Relaxed structures from a DFT study of an As vacancy near the interface of Al2O3 on In-terminated InAs(001)

They can include metastable forms and reference structures, such as a clean host or a free molecule. Learned potentials proposed many of the starting structures, and made any amorphous part.

A periodic cell (Al62As39H2In48O104, charge +3), relaxed in r2SCAN:
255
Lattice="12.2171 0 0 0 12.2171 0 -0.1269 -0.2775 28.9809" pbc="T T T"
In 3.282 5.459 0.006
In 2.673 0.191 0.309
In 6.311 8.731 0.513
In 11.941 9.058 0.504
In 6.168 2.997 0.59
In 8.953 6.129 0.567
In 9.215 11.852 0.623
As 1.373 4.203 1.425
As 4.433 7.324 1.654
As 4.405 1.499 1.847
As 1.453 10.601 1.785
As 10.732 1.365 1.872
As 7.41 10.602 1.999
As 7.536 4.581 2.131
As 10.63 7.435 2.081
In 0.083 5.827 3.225
In 3.001 8.985 3.205
In 2.862 3.029 3.312
In 9.165 2.95 3.36
In 9.052 9.054 3.424
In 0.016 12.099 3.435
In 5.899 12.169 3.425
In 5.895 6.044 3.494
As 1.496 7.469 4.81
As 7.556 1.437 4.873
As 10.71 4.454 4.886
As 4.441 10.519 4.872
As 10.632 10.584 4.924
As 1.484 1.454 4.951
As 4.391 4.465 4.964
As 7.499 7.558 4.962
In 9.104 5.985 6.348
In 6.032 2.96 6.403
In 12.173 8.996 6.365
In 2.992 12.091 6.412
In 9.058 12.106 6.402
In 12.16 2.958 6.46
In 2.955 6.053 6.486
In 5.985 9.076 6.466
As 10.571 1.448 7.942
As 7.54 4.522 7.944
As 10.597 7.512 7.934
As 1.501 10.528 7.942
As 4.534 1.397 7.964
As 1.433 4.506 8.021
As 4.5 7.546 8.047
As 7.532 10.6 7.982
In 12.131 12.087 9.321
In 3.038 2.983 9.444
In 9.057 2.993 9.441
In 8.995 8.978 9.447
In 12.106 6.04 9.509
In 6.016 12.091 9.528
In 6.032 6.004 9.55
In 3.035 9.106 9.586
As 1.457 1.385 10.908
As 10.648 10.521 10.854
As 7.514 1.506 11.04
As 1.441 7.56 11.039
As 4.509 4.447 11.101
As 10.5 4.541 11.091
As 7.521 7.526 11.132
As 4.593 10.598 11.199
In 9.354 0.09 12.158
In 0.18 3.203 12.222
In 2.951 -0.048 12.534
In 12.135 9.108 12.515
In 3.023 6.103 12.553
In 6.096 3.035 12.697
In 9.043 6.074 12.744
In 6.044 8.986 12.817
H 7.364 9.81 13.915
As 1.296 10.805 14.017
As 1.425 4.524 14.08
As 10.522 7.799 14.118
As 4.421 1.471 14.16
As 4.485 7.419 14.28
As 7.523 4.502 14.351
As 9.878 0.396 14.664
In 9.243 9.975 15.202
In 2.882 9.285 15.373
In -0.049 6.122 15.527
In 3.246 3.344 15.59
In 8.62 2.487 15.67
In 12.05 11.854 16.014
In 5.36 -0.001 16.099
O 4.693 10.172 16.196
In 6.09 5.854 16.307
O 11.159 9.946 16.331
O 6.971 1.408 16.413
O 4.166 4.892 16.64
O 6.759 7.892 16.637
O 10.728 5.505 16.735
O 1.561 6.619 16.903
Al 5.255 8.734 17.113
O 8.277 10.214 17.116
O 1.618 -0.084 17.208
O 1.747 9.42 17.325
O 2.613 2.527 17.407
O 7.869 5.271 17.506
O 4.264 7.38 17.52
O 11.791 1.44 17.563
O 9.422 2.906 17.577
Al 9.431 6.189 17.576
O 9.461 7.977 17.645
Al 3.16 6.003 17.686
Al 7.772 8.633 17.916
Al 10.743 9.216 17.855
Al 1.275 1.476 17.953
Al 1.255 7.922 18.051
O 5.587 0.232 18.236
Al 6.999 1.326 18.177
Al 1.932 10.853 18.357
O 6.023 9.568 18.502
Al 8.717 11.128 18.573
Al 10.667 2.235 18.712
Al 8.422 3.922 18.657
O 10.449 10.744 18.736
O 8.373 0.533 18.805
O 6.921 2.94 18.883
O 11.945 8.376 18.858
O 2.582 4.817 18.993
O 3.467 10.769 19.02
Al 2.971 3.106 19.073
Al 5.118 11.018 19.1
O 9.545 5.624 19.284
O 2.277 7.296 19.308
O 5.427 5.124 19.444
O 7.477 7.58 19.384
O 1.707 1.95 19.643
O 11.814 3.418 19.595
O 8.143 9.984 19.795
O 0.839 11.411 19.768
Al 6.208 6.5 20.01
O 4.316 2.608 20.11
O 9.438 3.255 20.066
Al 5.823 3.584 20.121
Al 11.27 11.501 20.086
O 10.766 0.985 20.158
O -0.024 6.032 20.182
Al 10.845 4.771 20.272
Al 6.574 9.076 20.319
Al 1.74 5.62 20.388
O 5.171 7.874 20.364
Al 11.595 7.69 20.537
Al 3.444 7.846 20.502
Al 8.913 6.583 20.747
O 5.619 10.629 20.799
O 9.862 8.075 20.854
Al 0.589 2.693 20.963
Al 1.65 -0.169 21.294
Al 9.953 2.125 21.332
O 7.336 6.071 21.312
O 2.938 9.327 21.273
Al 8.976 9.678 21.382
O 10.632 10.517 21.436
O 3.403 -0.051 21.513
O 1.501 4.164 21.509
O 2.978 6.429 21.458
O 5.953 1.014 21.638
Al 4.237 1.562 21.624
O 6.708 3.557 21.637
O 10.056 5.509 21.716
O 0.28 8.17 21.918
O 1.006 1.264 22.015
O 7.39 8.774 21.971
Al 4.091 10.5 21.981
O 11.333 2.769 22.222
O 8.305 11.166 22.237
Al 6.602 11.682 22.272
O 0.862 10.871 22.357
O 8.753 1.655 22.464
Al 1.616 9.26 22.483
Al 7.019 2.119 22.635
Al 7.007 5.129 22.775
O 3.836 2.605 22.923
Al 3.928 6.368 22.932
O 5.187 5.125 22.959
Al 11.451 10.759 23.025
O 4.792 7.867 23.093
O 5.382 10.849 23.19
Al 1.34 4.552 23.278
O 10.858 0.21 23.414
O -0.019 5.617 23.41
Al 6.493 8.117 23.418
Al 8.962 0.12 23.487
Al 0.002 1.57 23.481
O 8.479 4.417 23.498
Al 10.281 5.23 23.525
O 3.023 10.364 23.598
O 7.136 0.506 23.797
Al -0.019 7.453 23.768
O 1.773 8.184 23.83
Al 4.742 3.687 23.905
O 2.725 5.496 24.001
O 7.146 6.579 24.027
O 11.533 9.38 24.106
O 6.341 2.841 24.171
O 0.927 3.081 24.166
O 10.358 6.887 24.24
Al 4.276 11.275 24.461
O 8.937 11.254 24.941
O 4.521 0.661 25.032
O 6.543 9.041 24.991
Al 2.681 9.139 25.049
O 0.718 0.815 25.118
Al 8.355 3.625 25.087
O 10.125 4.116 25.18
Al 6.482 1.253 25.344
O 4.499 4.535 25.515
O 0.293 7.501 25.646
Al 7.468 10.426 25.566
Al 3.321 5.893 25.677
O 3.584 7.69 25.723
O 8.187 1.988 25.84
Al 1.291 2.412 25.771
Al 7.308 6.391 25.825
O 4.199 10.123 25.799
Al 11.984 9.284 25.861
Al 10.445 6.954 25.998
O 1.442 10.104 25.984
O 7.27 4.601 26.145
Al 5.189 8.395 26.23
O 6.443 11.713 26.235
O 11.398 10.944 26.344
Al 0.718 11.756 26.365
O 8.753 7.094 26.511
Al 4.09 1.393 26.59
O 2.777 2.42 26.572
Al 9.714 11.124 26.573
O 5.638 2.245 26.688
Al 10.925 4.016 26.741
O 5.868 6.858 26.659
Al 5.657 4.047 26.753
O 0.187 3.094 26.928
O 10.703 8.496 26.886
O 2.243 5.637 27.042
O 11.361 5.706 26.999
O 8.397 9.956 26.965
Al 0.716 6.589 27.142
Al 5.092 10.97 27.132
Al 8.73 1.785 27.56
O 4.019 -0.014 27.717
O 9.511 0.21 27.68
O 10.062 2.911 27.826
Al 9.1 8.568 27.778
O 5.48 9.393 27.755
O 0.978 0.373 27.93
H 9.095 5.005 28.103
O 5 4.25 28.381
O 0.912 7.605 28.493
In 11.928 2.052 28.74
O 7.559 1.613 28.811
O 10.03 9.777 28.943
O 8.038 7.744 28.966

A periodic cell (Al62As39H2In48O104, charge +3), relaxed in r2SCAN:
255
Lattice="12.2171 0 0 0 12.2171 0 -0.1269 -0.2775 28.9809" pbc="T T T"
In 3.285 5.481 0.019
O 10.145 10.085 0
In 2.692 0.23 0.319
In 6.289 8.768 0.511
In 11.941 9.086 0.517
In 6.163 3.043 0.616
In 8.93 6.163 0.573
In 9.197 11.881 0.647
As 1.353 4.24 1.431
As 4.403 7.368 1.647
As 1.433 10.652 1.787
As 10.7 1.406 1.884
As 4.392 1.542 1.859
As 7.367 10.64 1.998
As 10.605 7.469 2.082
As 7.51 4.636 2.152
In 0.04 5.85 3.233
In 2.956 9.018 3.204
In 2.822 3.054 3.318
In 5.85 -0.028 3.439
In 9.125 2.982 3.369
In 9.003 9.078 3.411
In 12.188 12.129 3.439
In 5.845 6.092 3.498
As 1.443 7.504 4.802
As 1.428 1.489 4.948
As 7.507 1.468 4.864
As 10.657 4.489 4.894
As 4.38 10.547 4.885
As 10.562 10.619 4.905
As 4.337 4.507 4.955
As 7.442 7.605 4.965
In 9.026 6.011 6.343
In 12.085 9.02 6.336
In 5.973 2.99 6.379
In 2.903 12.109 6.416
In 8.982 12.122 6.398
In 12.1 2.983 6.463
In 2.889 6.082 6.479
In 5.927 9.112 6.482
As 4.441 1.456 7.921
As 10.508 1.454 7.926
As 7.482 4.526 7.932
As 10.507 7.552 7.916
As 1.361 10.564 7.922
As 1.344 4.559 8.013
As 4.437 7.563 8.038
As 7.447 10.657 8.005
In 2.965 3.046 9.418
In 9.007 2.99 9.421
In 8.935 9.027 9.447
In 12.016 12.109 9.371
In 5.889 -0.043 9.514
In 5.963 5.995 9.533
In 11.997 6.079 9.502
In 2.894 9.114 9.505
As 1.394 1.431 10.862
As 10.526 10.578 10.945
As 7.421 1.585 11.032
As 1.344 7.581 11.016
As 4.43 4.47 11.096
As 10.407 4.546 11.076
As 7.437 7.552 11.093
As 4.383 10.653 11.086
In 0.119 3.234 12.18
In 8.633 11.844 12.161
In 2.845 0.029 12.538
In 2.906 6.103 12.548
In 12.058 9.115 12.527
In 5.719 8.927 12.613
In 5.93 2.972 12.734
In 8.924 6.063 12.715
H 6.082 5.812 13.67
As 7.397 10.535 14.013
As 1.1 10.937 14.012
As 1.488 4.353 14.079
As 10.684 7.488 14.067
As 4.449 1.325 14.212
As 7.071 4.837 14.286
As 4.233 7.524 14.286
In 9.293 9.315 15.314
In 2.76 9.448 15.356
In 3.319 3.185 15.613
In 0.075 5.911 15.555
In 5.846 11.859 15.734
In 11.869 11.91 16.047
In 9.37 1.122 16.245
O 7.268 1.308 16.19
O 4.649 10.036 16.222
O 11.126 9.899 16.313
O 6.832 7.757 16.619
O 4.162 4.739 16.709
In 6.12 5.668 16.803
O 10.934 5.447 16.907
O 1.628 6.551 16.936
Al 5.285 8.587 17.028
O 1.54 -0.163 17.183
O 8.331 10.101 17.169
O 1.744 9.368 17.352
O 2.684 2.437 17.462
O 9.617 2.781 17.555
O 8.087 5.177 17.65
O 4.466 7.142 17.566
O 9.515 7.94 17.558
O 11.915 1.519 17.666
Al 3.18 5.922 17.704
Al 9.613 6.147 17.683
Al 7.016 1.216 17.939
Al 7.783 8.545 17.899
Al 10.794 9.193 17.876
O 5.73 0.05 17.977
Al 1.374 1.382 18.013
Al 1.286 7.856 18.074
O 8.528 0.489 18.413
Al 1.922 10.821 18.354
Al 8.482 3.676 18.535
O 6.034 9.447 18.458
Al 8.764 11.043 18.574
Al 10.847 2.341 18.788
O 6.959 2.767 18.774
O 10.507 10.72 18.763
O 11.978 8.343 18.883
Al 5.137 10.945 18.939
O 3.465 10.842 19.007
Al 3.023 3.072 19.09
O 2.662 4.786 19.065
O 5.723 5.093 19.265
O 2.396 7.289 19.283
O 9.837 5.918 19.405
O 7.566 7.601 19.414
O 1.77 1.935 19.719
O 11.911 3.499 19.71
O 0.855 11.463 19.773
O 8.144 10.07 19.876
O 9.485 3.349 20.029
Al 5.947 3.53 20.041
Al 6.322 6.493 20.037
O 4.407 2.625 20.087
Al 11.291 11.554 20.104
O 10.766 1.044 20.172
Al 10.963 4.887 20.336
O 0.123 6.09 20.294
Al 6.603 9.096 20.324
O 5.241 7.826 20.397
Al 1.839 5.61 20.455
Al 3.51 7.855 20.513
Al 11.638 7.722 20.59
O 5.614 10.638 20.706
Al 9.013 6.64 20.831
O 9.913 8.158 20.97
Al 0.669 2.736 21.051
Al 1.678 -0.104 21.293
Al 9.991 2.221 21.345
O 7.426 6.094 21.348
O 2.986 9.341 21.258
Al 9.005 9.727 21.438
O 3.432 0.002 21.502
O 3.056 6.45 21.481
O 10.653 10.6 21.463
O 6.011 1.04 21.623
Al 4.296 1.592 21.614
O 6.78 3.574 21.58
O 1.587 4.186 21.594
O 10.139 5.541 21.796
Al 4.132 10.56 21.895
O 0.32 8.244 21.955
O 7.404 8.813 21.991
O 1.039 1.298 22.079
O 11.369 2.813 22.267
O 8.339 11.199 22.29
Al 6.649 11.725 22.289
O 8.791 1.687 22.449
O 0.9 10.918 22.35
Al 1.684 9.317 22.506
Al 7.062 2.159 22.63
Al 7.065 5.156 22.798
O 3.892 2.636 22.909
O 5.246 5.143 22.942
Al 3.99 6.392 22.961
Al 11.499 10.806 23.04
O 4.833 7.888 23.144
O 5.396 10.886 23.138
Al 1.385 4.599 23.345
Al 6.533 8.148 23.438
Al 9.007 0.167 23.513
O 10.894 0.252 23.456
Al 0.025 1.607 23.534
O 8.52 4.426 23.516
O 0.036 5.67 23.476
Al 10.345 5.267 23.588
O 3.042 10.39 23.572
O 7.17 0.551 23.801
Al 0.024 7.515 23.799
Al 4.779 3.719 23.906
O 1.806 8.226 23.854
O 2.784 5.539 24.027
O 7.194 6.607 24.044
O 11.563 9.439 24.139
O 6.378 2.882 24.157
O 0.954 3.125 24.215
O 10.395 6.935 24.276
Al 4.292 11.307 24.419
O 4.54 0.686 25.016
O 6.58 9.088 24.996
O 8.967 11.309 24.971
Al 8.393 3.659 25.112
Al 2.707 9.184 25.068
O 0.736 0.862 25.161
O 10.16 4.162 25.212
Al 6.511 1.288 25.345
O 4.542 4.575 25.514
Al 7.499 10.471 25.581
Al 3.371 5.94 25.707
O 0.323 7.561 25.682
O 8.216 2.023 25.849
Al 1.31 2.457 25.82
Al 7.34 6.423 25.843
O 3.602 7.738 25.756
O 4.229 10.166 25.769
Al 12.008 9.336 25.894
Al 10.476 7.006 26.033
O 1.471 10.158 26.005
O 7.299 4.632 26.162
Al 5.217 8.437 26.223
O 6.467 11.757 26.236
O 11.423 10.988 26.395
Al 0.741 11.802 26.4
O 8.779 7.132 26.536
Al 4.11 1.421 26.576
O 2.812 2.468 26.585
O 5.887 6.895 26.65
Al 9.735 11.166 26.605
O 5.657 2.275 26.669
Al 5.682 4.072 26.762
Al 10.951 4.064 26.781
O 10.724 8.545 26.923
O 0.213 3.145 26.974
O 11.389 5.754 27.027
O 8.416 9.994 26.982
O 2.271 5.674 27.053
Al 5.104 11.012 27.113
Al 0.748 6.633 27.166
Al 8.74 1.827 27.58
O 4.026 0.019 27.706
O 9.508 0.248 27.711
O 5.49 9.437 27.743
O 10.076 2.948 27.842
Al 9.105 8.607 27.805
O 0.995 0.43 27.956
H 9.096 5.033 28.117
O 5.008 4.28 28.381
O 0.934 7.635 28.529
O 7.55 1.676 28.813
In 11.934 2.094 28.781
O 8.018 7.78 28.971

A periodic cell (Al62As39H2In48O104, charge +3), relaxed in r2SCAN:
255
Lattice="12.2171 0 0 0 12.2171 0 -0.1269 -0.2775 28.9809" pbc="T T T"
O 8.162 8.062 0.023
O 10.109 10.068 0.097
In 2.725 0.218 0.307
In 11.941 9.043 0.421
In 8.934 6.146 0.54
In 6.293 8.75 0.505
In 6.184 3.004 0.568
In 9.177 11.913 0.613
As 1.381 4.215 1.415
As 4.421 7.342 1.646
As 1.446 10.609 1.736
As 10.712 1.393 1.895
As 4.408 1.545 1.859
As 10.631 7.44 2.046
As 7.366 10.649 1.982
As 7.524 4.603 2.127
In 0.092 5.831 3.202
In 2.978 9.009 3.188
In 2.843 3.061 3.322
In 5.871 -0.019 3.444
In 9.154 2.987 3.379
In 9.044 9.083 3.351
In 0.005 12.09 3.403
In 5.888 6.082 3.486
As 1.46 7.499 4.785
As 1.438 1.48 4.917
As 7.531 1.471 4.865
As 4.358 4.519 4.938
As 10.687 4.521 4.884
As 7.485 7.622 4.924
As 4.392 10.556 4.872
As 10.586 10.613 4.88
In 5.989 2.995 6.388
In 9.077 6.067 6.371
In 12.121 9.028 6.35
In 2.921 12.116 6.431
In 9.025 12.124 6.411
In 12.112 2.963 6.464
In 2.91 6.075 6.493
In 5.989 9.132 6.464
As 4.481 1.435 7.915
As 10.528 1.458 7.934
As 7.511 4.55 7.886
As 1.353 10.609 7.925
As 1.358 4.543 7.992
As 4.471 7.602 7.983
As 10.521 7.644 7.954
As 7.49 10.666 8.01
In 2.964 2.978 9.423
In 8.972 2.976 9.433
In 6.017 6.045 9.492
In 12.018 6.092 9.485
In 2.959 9.167 9.477
In 11.987 12.091 9.467
In 5.967 -0.04 9.577
In 9.034 9.177 9.602
As 1.393 1.407 10.908
As 1.384 7.641 10.913
As 7.45 1.568 11.047
As 4.448 4.496 10.966
As 10.418 4.553 10.992
As 7.519 7.556 11.054
As 4.381 10.706 11.096
As 10.453 10.822 11.186
In 0.1 3.253 12.171
In 2.909 6.082 12.405
In 5.964 9.101 12.544
In 12.131 9.191 12.46
In 5.927 3.047 12.644
In 2.841 0.038 12.662
In 8.959 6.022 12.712
In 8.971 0.289 12.836
As 10.812 7.485 13.877
As 1.465 4.48 13.984
As 4.333 7.573 13.96
As 7.455 10.709 14.009
As 1.265 10.728 14.149
As 4.404 1.461 14.213
As 7.422 4.49 14.276
In 8.714 2.233 15.149
In 9.182 9.122 15.152
In -0.009 5.962 15.542
H 8.156 7.693 15.532
In 3.155 3.283 15.626
In 2.856 9.127 15.634
In 5.659 5.98 15.671
In 5.72 11.851 15.722
O 7.054 1.271 16
O 4.694 10.047 16.178
In 12.049 11.607 16.244
O 11.006 9.814 16.266
O 3.938 5.028 16.536
O 11.077 4.935 16.81
O 6.411 7.474 16.949
O 1.379 6.727 16.971
O 9.077 2.545 17.191
O 3.814 7.683 17.169
O 1.513 0.028 17.349
Al 5.212 8.725 17.253
O 2.316 2.637 17.409
O 9.803 7.503 17.448
O 8.563 9.575 17.384
O 11.495 1.228 17.525
O 1.631 9.576 17.478
O 8.217 5.214 17.628
Al 8.019 7.83 17.59
Al 9.885 5.762 17.691
Al 3.001 6.125 17.664
Al 7.13 1.236 17.754
Al 10.573 9.093 17.835
O 5.851 0.05 17.953
Al 0.97 1.579 18.004
Al 1.204 8.027 18.161
O 8.584 0.345 18.312
Al 8.261 3.637 18.341
Al 9.975 1.568 18.506
Al 1.942 10.999 18.492
O 6.73 2.742 18.613
O 5.935 9.591 18.568
Al 8.717 10.863 18.562
O 10.49 10.652 18.76
O 11.885 8.415 18.933
O 2.581 4.866 19.008
Al 2.845 3.121 19.07
O 3.502 11.057 19.073
Al 5.177 11.109 19.057
O 2.395 7.354 19.275
O 7.663 7.552 19.347
O 5.536 5.072 19.369
O 9.948 5.787 19.446
O 9.177 2.836 19.649
O 1.494 2.092 19.658
Al 6.353 6.439 19.92
O 0.848 11.424 19.908
Al 5.827 3.485 19.985
O 8.108 10.153 19.989
O 10.674 0.854 20.127
O 4.233 2.597 20.073
Al 11.263 11.423 20.14
O 11.522 3.412 20.157
Al 6.641 9.096 20.227
O 0.198 6.196 20.341
O 5.274 7.802 20.272
Al 11.113 5.028 20.499
Al 1.879 5.638 20.475
Al 3.555 7.873 20.507
Al 11.623 7.818 20.621
Al 9.003 6.617 20.738
O 5.637 10.678 20.801
O 9.887 8.133 20.962
Al 10.105 2.291 21.141
Al 0.59 2.737 21.169
O 7.431 6.067 21.28
O 3.009 9.344 21.283
Al 1.657 -0.16 21.423
O 6.73 3.553 21.52
O 3.087 6.473 21.473
Al 8.972 9.696 21.479
O 10.661 10.495 21.529
O 3.413 -0.014 21.599
O 5.986 1.04 21.604
Al 4.267 1.589 21.629
O 1.574 4.205 21.607
O 10.122 5.567 21.848
O 0.308 8.258 22.018
O 7.389 8.769 21.96
Al 4.162 10.552 21.958
O 1.072 1.293 22.131
Al 6.648 11.708 22.247
O 8.853 1.692 22.299
O 8.334 11.154 22.355
Al 7.124 2.153 22.546
O 11.329 2.692 22.459
Al 1.71 9.284 22.547
O 0.905 10.875 22.486
Al 7.074 5.136 22.724
O 3.906 2.636 22.938
Al 4.022 6.386 22.943
O 5.269 5.146 22.955
O 4.842 7.896 23.11
Al 11.479 10.732 23.105
O 5.43 10.91 23.204
Al 9.042 0.208 23.43
Al 1.402 4.591 23.375
Al 6.547 8.135 23.408
O 10.918 0.177 23.512
O 8.517 4.418 23.489
O 0.038 5.65 23.502
Al 0.008 1.559 23.582
Al 10.32 5.246 23.621
O 3.079 10.357 23.621
O 7.213 0.611 23.751
Al 0.012 7.495 23.839
Al 4.829 3.713 23.896
O 1.798 8.217 23.912
O 2.801 5.562 24.018
O 7.214 6.604 24.025
O 6.44 2.901 24.144
O 11.528 9.377 24.226
O 1.025 3.116 24.26
O 10.406 6.902 24.344
Al 4.311 11.316 24.456
O 8.969 11.363 24.944
O 4.556 0.702 25.048
O 6.605 9.071 24.993
Al 8.346 3.642 25.07
Al 2.731 9.176 25.098
O 0.753 0.841 25.208
O 10.12 4.154 25.235
Al 6.539 1.295 25.308
O 4.546 4.556 25.514
Al 7.534 10.47 25.537
Al 3.391 5.938 25.686
O 0.327 7.52 25.739
Al 1.347 2.438 25.849
Al 7.374 6.436 25.819
O 3.64 7.732 25.77
O 4.248 10.172 25.809
O 8.22 2.024 25.865
Al 12.028 9.295 25.951
Al 10.504 6.976 26.095
O 1.485 10.125 26.059
O 7.315 4.646 26.155
Al 5.259 8.434 26.22
O 6.501 11.752 26.212
O 11.432 10.943 26.443
Al 0.75 11.77 26.425
Al 9.75 11.23 26.536
Al 4.15 1.429 26.61
O 8.797 7.163 26.558
O 5.695 2.288 26.682
O 2.809 2.419 26.705
O 5.927 6.892 26.659
Al 10.938 4.029 26.778
Al 5.707 4.093 26.751
O 8.49 10.006 26.941
O 0.195 3.095 26.98
O 2.299 5.636 27.039
O 11.4 5.703 27.075
O 10.798 8.481 27.08
Al 5.16 11.012 27.12
Al 0.769 6.571 27.196
Al 8.747 1.827 27.574
O 4.099 0.02 27.747
O 9.573 0.272 27.698
O 5.551 9.435 27.745
Al 9.114 8.626 27.829
O 10.064 2.956 27.886
O 0.992 0.382 27.994
H 9.024 5.019 28.075
O 5.043 4.281 28.385
O 0.992 7.517 28.6
O 7.587 1.592 28.839
In 11.911 2.04 28.76
In 3.178 5.184 28.973
